{"compound": "an As vacancy near the interface of pseudomorphic In0.5Ga0.5P on GaAs(001)", "system": "7.7 Å into the GaAs from interface 1, at a site bonded to 4 Ga", "method": "HISS", "remark": "one site in one model; the same calculation in HSE06 missed its lab check", "transition level above valence band of GaAs (+3/+1) [eV]": 0.17, "transition level above valence band of GaAs (+1/-1) [eV]": 0.97}
{"compound": "an As vacancy with added F near the interface of Al2O3 on Ga-terminated GaAs(001)", "system": "1.7 Å into the GaAs from interface 1, the upper cation-terminated (001) face of GaAs against Al2O3", "method": "TASK", "remark": "one site in one model; a metastable level in HSE06; includes a wider rearrangement of the stack; its depth differs with its charge; the same calculation in HSE06 missed its lab check", "transition level above valence band of GaAs (0/-1) [eV]": 1.46, "transition level above valence band of GaAs (-1/-2) [eV]": 0.40}
{"compound": "interstitial hydrogen close to the interface between HfO₂ and GaAs(110)", "system": "1.7 Å into the amorphous HfO2 from interface 2, the lower (110) face of GaAs against HfO2, bonded to 1 O at charge +1, bonded to 1 Ga + 1 Hf at charge -1", "method": "DFT-r2SCAN", "remark": "one site in one model; one charge is only metastable; the H stays a proton, with its electrons on the stack's own atoms; its depth differs with its charge; the same calculation in HSE06 missed its lab check", "transition level above valence band of GaAs (0/-1) [eV]": -0.10}